According to B2GP-PLYP-D3(BJ)//ωB97X-D3(BJ), the gas-phase ion-pair formation e⁻ + GeMe3(tBu) → GeMe2(tBu)⁺ + CH3⁻ + e⁻ (remark: not checked against measurements) has a 0 K thermochemical threshold energy of 9.53 eV. According to ωB97M-V//ωB97X-D3(BJ), the gas-phase reaction Si(CH3)3(OCH3) + HOSiH2OSiH2OH → Si(CH3)3(OSiH2OSiH2OH) + CH3OH (path: proton relay through the neighboring OH; second reactant: a molecular model of a pair of neighbouring silanols; surface modeled: silica) (remark: not checked against measurements; the direct proton transfer may be lower) has an enthalpy barrier at 298 K with respect to the free reactants on the singlet potential energy surface of 108.4 kJ/mol. According to DFT (r2SCAN), a cobalt-on-silicon substitution (CoSi) in sinoite (Si<sub>2</sub>N<sub>2</sub>O) (in its lowest form at each charge) (remark: the supercell may bias an open shell's anisotropy; not checked against measurements) has a lowest diagonal component of the elastic dipole tensor in its principal axes, for charge state -1 and a Fermi level at the valence band edge (positive if it swells the crystal) of 5.4 eV, a middle of the three eigenvalues of the elastic dipole P, charge state q = -1, Fermi level pinned at the VBM, P > 0 for expansion of 10.1 eV and a largest eigenvalue of the defect force-dipole tensor at charge -1, with the Fermi level at the valence band edge (positive when the defect expands the lattice) of 12.2 eV. According to ωB97X-D3(BJ), gaseous PS⁺ (singlet, cation of: phosphorus monosulfide) has a q<sub>Hirshfeld</sub>(P) of 0.66 e and a q<sub>Hirshfeld</sub>(S) of 0.34 e. According to ωB97X-D3(BJ), gaseous CdCl2⁺ (doublet, cation of: cadmium dichloride) has a q<sub>Hirshfeld</sub>(Cd) of 0.81 e, a lowest net atomic charge on Cl from Hirshfeld population analysis of -0.15 e, a Hirshfeld charge of the most positive chlorine atom of 0.35 e, a Hirshfeld ρ<sub>s</sub>(Cd) of 0.02, a lowest Hirshfeld spin population among the chlorine atoms of 0.01 and a maximum Hirshfeld spin population ρ<sub>s</sub>(Cl) of 0.97. According to ωB97M-V/SMD//B3LYP-D4, Si(GeH<sub>3</sub>)<sub>2</sub>(SiH<sub>3</sub>)-H + H2O (aqueous Si-H cleavage, SiGe cluster model) (3 further explicit waters, in pure water, associative path) (remark: this method missed its lab check) has a Gibbs energy change ΔG for forming the prereaction complex from the separated reactants at 25 °C of 19.9 kJ/mol, a ΔG<sub>IM</sub> relative to the sum of the isolated reactants (adduct intermediate, T = 25 °C) of 117.3 kJ/mol, a free energy of the second transition state (Si–H bond breaking with 2 hydrogen transfers) with respect to the isolated reactants at 25 °C of 142.0 kJ/mol and a product-complex free energy at 25 °C, referenced to the free reactants of -22.3 kJ/mol. At the hybrid DFT (HSE06) level, a hydrogen–fluorine defect pair (H<sub>i</sub>–F<sub>O</sub>) in α-quartz SiO<sub>2</sub> in P3<sub>2</sub>21 (charge -1, spin 1/2, about C1 symmetry, nucleus: O with 2 Si at 1.60 to 1.66 Å, 1.66 Å from the atom with the most spin) (remark: this charge is never the stable one) shows an a<sub>iso</sub>(¹⁷O) of -53.7 MHz, a ¹⁷O anisotropic HFCC A<sub>aniso</sub> (A∥ = A<sub>iso</sub> + 2A_aniso) of -13.8 MHz, a ¹⁷O nuclear quadrupole coupling e²Qq/h of -4.78 MHz, an asymmetry parameter η of 0.41, a Voronoi spin population of the atom of 0.086 electrons and an atomic s spin population ρ<sub>s</sub> (PAW sphere) of 0.006 electrons. According to LAK on r2SCAN geometries, an O atom (bonded to 4 In; 3.97 Å from the defect) (the higher in coupling of 2 such) at an O vacancy (charge +2; the missing O was bonded to 4 In; nearest metals In at 2.1 Å, In at 2.2 Å, In at 2.3 Å, In at 2.3 Å and In at 3.4 Å) in amorphous ternary oxide containing indium and zinc in a mole ratio of 5 to 1 (remark: such values missed their lab check; a learned potential made the glass; includes a lasting rearrangement of the glass) has a ¹⁷O QCC (C_Q) of 2.26 MHz.